Q: What does PET-OMat-S (machine-learned potential) give for GeSi₅Sn₂ (Cmm2, #35)?
A: The volume per atom is 24.2 A^3/atom.

Task: estimate the GGA-PBEsol result for Pb2TiSnO6 (Fm-3m) (+2% uniaxial strain along [110]).
Answer: volume per atom 12.9 A^3/atom

Task: estimate the GGA-PBEsol result for rock salt CTa (remark: without LO-TO splitting).
Answer: highest Γ-point phonon frequency 563 cm⁻¹

Q: What does GGA-PBEsol give for Hg₆SeTe₅ (P3m1, #156) (remark: doubtful)?
A: The c lattice constant is 22.34 Å.